* bare molybdenum(110), reaction Si(OH)(OtBu)3 → C12H27O4Si* + H* (by O-H scission; Si(OH)(OtBu)3 = tris(tert-butoxy)(hydroxy)silane), 1.12 nm² cell: rev-vdW-DF2//r2SCAN+rVV10 (remark: r2SCAN+rVV10 missed its lab check on barriers; crowded by its periodic images; the adsorbed molecule has a nearly broken bond) energy barrier with respect to the adsorbed state 0.30 eV
* H₃O⁺-mediated Si–O bond hydrolysis in Si(OSiH₃)₂(CH₃)–OSiH₃ (low-k SiCOH cluster model) in aqueous solution, 3 further explicit waters, etchant at 1 mol/L, associative path: DLPNO-CCSD(T)/CBS//B3LYP-D4 plus ωB97M-V/SMD solvation (remark: this method missed its lab check; the change with temperature is unreliable; probably too high, as the hydronium must stay beside the bond) base-10 logarithm of the per-bond Eyring rate in s⁻¹ at 80 °C and an etchant concentration of 1 mol L⁻¹ -4.3, base-10 logarithm of the per-bond Eyring rate in s⁻¹ at 160 °C and an etchant concentration of 1 mol L⁻¹ -3.0
* TiC (Fm-3m, No. 225), Ru in solid solution, rich limits set by the pure elements or spontaneous vacancies, ignoring other compounds: PBEsol on r2SCAN geometries (remark: the same calculation in r2SCAN missed its lab check) activation energy for C-vacancy-mediated diffusion at equilibrium under Ti-rich conditions, referenced to the most stable site 5.19 eV, C-rich equilibrium activation enthalpy of diffusion via V_C, with its most stable site as the zero of energy 7.19 eV
* gas-phase dissociative electron attachment e⁻ + SiMe2(OSiH3) → SiMe(OSiH3)⁻ + CH3: PBE0-D3(BJ)//ωB97X-D3(BJ) (remark: not checked against measurements) thermodynamic threshold (T = 0 K) 1.96 eV
* gas-phase reaction SiH3(SiMe3) → SiH3 + SiMe3: ωB97M(2)//PBE0-D3(BJ) reaction enthalpy for bond cleavage at 298 K 329.4 kJ/mol
* gaseous Zr(C17H16)(Me)2 (C17H16 has SMILES CC(C)(c1ccc[cH-]1)c1cc[c-]2ccccc12), from the crystal with space group P-1, 2 formula units per primitive cell: rev-vdW-DF2 dipole moment 1.69 D, mean bond length ⟨d(Zr–C)⟩ 2.490 Å
* gaseous TiBr2⁻, quartet, anion of: titanium dibromide: PBE0-D3(BJ)//ωB97X-D3(BJ) (remark: a ground state's spin is unsure) relative electronic energy of the doublet state (quartet = 0) 0.25 eV
* SiMe3(NHSiMe3) adsorbed on amorphous Al2O3 with 7.2 F per nm², coverage 0.45 per nm², intact: ωB97M-V//r2SCAN+rVV10 (remark: not checked against measurements; one small patch, and a learned potential made the glass; the surface is metastable, as it has a lower form; a bond of the surface opens) E_slab+ads − E_slab − E_ads,free -1.81 eV
* amorphous InGaZnO₄ quenched at 270 K/ps, O atom (bonded to 2 In and 2 Zn at 2.06 to 2.21 Å), defect-free, quenched sample 6: LAK on r2SCAN geometries (remark: such values missed their lab check; a learned potential made the glass) ¹⁷O NMR quadrupolar coupling parameter C_Q 4.29 MHz
* Cl⁻-induced Ga–O bond scission in the Ga₂O₃ model cluster Ga(OH)₂(H₂O)-OGa(OH)₂(H₂O) in water, 3 further explicit waters, etchant at 1 mol/L, a path on which the metal first binds the new group: LC-ωPBE-D3(BJ)/SMD//B3LYP-D4 (remark: this method missed its lab check; the change with temperature is unreliable; the metal has fewer neighbors than in many solids, so may react far more easily than its film; the metal may hold too few waters; ωB97M-V's barriers on metals are below measured ones; forms with a further bridge, which can be much lower, were left out) base-10 logarithm of the per-bond Eyring rate in s⁻¹ at 80 °C and an etchant concentration of 1 mol L⁻¹ 8.1
* cyclo[C(C)CHCHCHCH](ads) on Ir(111): rev-vdW-DF2 net atoms-in-molecules (AIM) charge of the adsorbate -0.43 e, change in work function due to adsorption of one adsorbate per 1.03 nm² -1.00 eV, upper end of the adsorbate's harmonic vibrational spectrum 3103 cm^-1
* otherwise H-terminated Si(111), band of the Si-H stretch of SiH bonded to three Si (one mode per cell) at the reacting site after the step PH3(g) → PH2* + H* (at two neighbouring top atoms (bare Si and bare Si)), 1.2 nm² cell: rev-vdW-DF2 (remark: the product may have lower forms) harmonic frequency ω 2072 cm^-1